First-principles data

formula & system & functional & distance from the Nb atom to its nearest neighbour, C (charge +3) [Å] & displacement of the Nb atom from the lattice site (charge +3) [Å] & distance from the Nb atom to its nearest neighbour, C (charge +2) [Å] & displacement of the Nb atom from the lattice site (charge +2) [Å] & distance from the Nb atom to its nearest neighbour, Si (charge +1) [Å] & displacement of the Nb atom from the lattice site (charge +1) [Å] \\
\hline
zinc-blende SiC & Nb on the C site ($\mathrm{Nb_{C}}$) & DFT-HSE06 & 2.11 & 1.34 & 2.25 & 1.13 & 2.28 & 0.98 \\